{"formula": "gaseous Ru(OOH)F4", "xc": "r2SCAN-D4//ωB97X-D3(BJ)", "energy of the S = 1/2 state relative to the S = 3/2 state [kJ/mol]": 8.8}